First-principles data

MACE-MPA-0 (machine-learned potential) gives SnCSi2O8 in Imm2 a lowest optical-branch frequency at the BZ center (negative for an imaginary mode) of 64.38 cm-1.
PET-OMat-S (machine-learned potential) predicts that PbCdSSe in Pmm2 has a lowest optical-branch frequency at the BZ center (negative for an imaginary mode) of 32.07 cm-1.
PBEsol gives NaLiTa2O6 in R3 a lowest optical-branch frequency at the BZ center (negative for an imaginary mode) of 113.6 cm-1, a one-third of the trace of the high-frequency dielectric tensor of 3.983, a long-wavelength refractive index n∞ averaged over polarisation directions of 1.996 and a ne − no of -0.359.
PBE gives AuCuSnBi in P3m1 a lowest optical-branch frequency at the BZ center (negative for an imaginary mode) of 66.95 cm-1.